DFT results

- gaseous C6H5Br⁺, doublet, cation of: bromobenzene: ωB97X-D3(BJ) lowest Hirshfeld spin population on one CH group 0.01, highest Hirshfeld spin population on one CH group 0.29
- gaseous C6H5I⁻, doublet, anion of: iodobenzene: ωB97X-D3(BJ) lowest Hirshfeld spin population on one CH group -0.02, highest Hirshfeld spin population on one CH group 0.04
- gaseous CHF2CHF, name: 1,2,2-trifluoroethyl radical: ωB97X-D3(BJ) lowest Hirshfeld spin population on one CH group 0.08, highest Hirshfeld spin population on one CH group 0.73
- gaseous C6H5I⁺, doublet, cation of: iodobenzene: ωB97X-D3(BJ) lowest Hirshfeld spin population on one CH group 0, highest Hirshfeld spin population on one CH group 0.24